Computed values

## PtNi3GeSi3 (Pm), +1% biaxial strain in the (001) plane
MACE-MPA-0 (machine-learned potential) results
elastic strain energy: 1.785 meV per atom
half-trace of the in-plane stress tensor (compression negative): 2.115 GPa